Simulation summary

crystal & symmetry & system & functional & remark & electronic DOS in a window of about ±0.4 eV centered on the Fermi energy [states/eV per atom] \\
\hline
hexagonal palladium monotelluride & - & Zr dopant on a Pd site, 1 in 16 & DFT-HSE06 & - & 0.452 \\
AlB2-type magnesium diboride & P6/mmm & Ti dopant on a Mg site, 1 in 8 & r2SCAN-L & - & 0.242 \\
SrAu4Sb & F-43m & neutral Sb vacancy, 24-atom cell & DFT (LDA) & - & 0.361 \\
BaHf4S8 & R-3m & N substituting for S (site 2 of 2), 1 in 16 & HISS & - & 0.250 \\
Hf3P & I-4 & Ti substituting for Hf (14-fold site), 8.33% Ti & optB88-vdW & - & 0.748 \\
Hf₃Nb₃TiC₇ & Cm & neutral C-site vacancy (site 4 of 7), 42-atom cell & DFT-HSE06 & - & 0.211 \\
USb₂ (uranium diantimonide) & P4/nmm & P dopant on a Sb site (5-fold site), 1 in 16 & DFT-r2SCAN & doubtful: the cells may be in different spin or electronic states, so their differences needn't come from the stated change & 0.883 \\
MoTaS₄ & P6̄m2 & - & vdW-DF-cx & - & 0.347 \\